| Compound | Space group | Theory | Result |
|---|---|---|---|
| C14H18Br2N2 | P1 | r2SCAN+rVV10 | occupation n_4p per Br atom 5.7; centroid of the occupied Br 4p PDOS (E_VBM = 0) -0.27 eV |
| Sn3Bi | Fm-3m, #225 | r2SCAN+rVV10 | occupation n_6p per Bi atom 2.9; occupied Bi 6p band centre relative to EF -3.15 eV |
| NiPd14Pt | Amm2, #38 | r2SCAN meta-GGA | occupation n_3d per Ni atom 8.6; occupied Ni 3d band centre relative to EF -2.45 eV; occupation n_4d per Pd atom 9.3; occupied Pd 4d band centre relative to EF -2.64 eV; occupation n_5d per Pt atom 9.0; occupied Pt 5d band centre relative to EF -3.13 eV |
| C5H6N2NiO6 | P-1, #2 | r2SCAN+U+rVV10 | occupation n_2p per N atom 3.4; centroid of the occupied N 2p PDOS (E_VBM = 0) -5.50 eV; occupation n_1s per H atom 0.4; centroid of the occupied H 1s PDOS (E_VBM = 0) -7.47 eV |
| Zr2TiIn3 | Cmmm, #65 | r2SCAN meta-GGA | occupation n_4d per Zr atom 3.2; occupied Zr 4d band centre relative to EF -1.68 eV; occupation n_3d per Ti atom 2.8; occupied Ti 3d band centre relative to EF -1.35 eV; occupation n_5s per In atom 1.1; occupied In 5s band centre relative to EF -6.24 eV |
| Sc2FePd9 | P4/mmm, #123 | r2SCAN meta-GGA | occupation n_3d per Sc atom 1.7; occupied Sc 3d band centre relative to EF -2.58 eV; occupation n_3d per Fe atom 6.3; occupied Fe 3d band centre relative to EF -4.05 eV; occupation n_4d per Pd atom 9.3; occupied Pd 4d band centre relative to EF -2.78 eV |
| AgMoSbO6 | P-31c, #163 | r2SCAN meta-GGA | occupation n_5p per Sb atom 1.0; centroid of the occupied Sb 5p PDOS (E_VBM = 0) -5.96 eV; occupation n_2p per O atom 4.9; centroid of the occupied O 2p PDOS (E_VBM = 0) -3.79 eV |
| Hf2Ir6B | Fm-3m | r2SCAN meta-GGA | occupation n_5d per Hf atom 2.9; occupied Hf 5d band centre relative to EF -3.74 eV; occupation n_5d per Ir atom 7.9; occupied Ir 5d band centre relative to EF -3.67 eV; occupation n_2p per B atom 2.6; occupied B 2p band centre relative to EF -6.11 eV |
| Nd3Au6Sn5 | Pmmn, #59 | r2SCAN meta-GGA | occupation n_5d per Nd atom 2.3; occupied Nd 5d band centre relative to EF -2.51 eV; occupation n_5d per Au atom 9.6; occupied Au 5d band centre relative to EF -5.04 eV; occupation n_5s per Sn atom 1.5; occupied Sn 5s band centre relative to EF -7.72 eV |
| Zr2Ni2In | P4/mbm, #127 | r2SCAN meta-GGA | occupation n_4d per Zr atom 3.1; occupied Zr 4d band centre relative to EF -2.33 eV; occupation n_3d per Ni atom 8.8; occupied Ni 3d band centre relative to EF -2.21 eV; occupation n_5s per In atom 1.1; occupied In 5s band centre relative to EF -6.35 eV |
| K4CuV5O15Cl | P4 | r2SCAN+U | occupation n_2p per O atom 4.8; centroid of the occupied O 2p PDOS (E_VBM = 0) -3.24 eV; occupation n_3p per Cl atom 5.7; centroid of the occupied Cl 3p PDOS (E_VBM = 0) -1.13 eV |
| Sr2BiFeO6 | Fm-3m, #225 | r2SCAN+U | occupation n_2p per O atom 5.2; centroid of the occupied O 2p PDOS (E_VBM = 0) -2.76 eV |
| InAlO2 | R-3m | r2SCAN meta-GGA | occupation n_2p per O atom 5.1; occupied O 2p band centre relative to EF -5.05 eV |
| Y4Ag3Au2 | P-3m1, #164 | r2SCAN meta-GGA | occupation n_4d per Y atom 2.2; occupied Y 4d band centre relative to EF -2.24 eV; occupation n_4d per Ag atom 9.8; occupied Ag 4d band centre relative to EF -5.02 eV; occupation n_5d per Au atom 9.5; occupied Au 5d band centre relative to EF -5.28 eV |
| SmCoSi3 | I4mm, #107 | r2SCAN meta-GGA | occupation n_5d per Sm atom 2.4; occupied Sm 5d band centre relative to EF -3.57 eV; occupation n_3d per Co atom 8.1; occupied Co 3d band centre relative to EF -2.30 eV; occupation n_3p per Si atom 2.7; occupied Si 3p band centre relative to EF -4.13 eV |
| Rb2CaVF6 | Fm-3m, #225 | r2SCAN+U | occupation n_4p per Rb atom 6.0; centroid of the occupied Rb 4p PDOS (E_VBM = 0) -11.90 eV; occupation n_3d per V atom 3.4; centroid of the occupied V 3d PDOS (E_VBM = 0) -0.80 eV; occupation n_2p per F atom 5.8; centroid of the occupied F 2p PDOS (E_VBM = 0) -6.03 eV |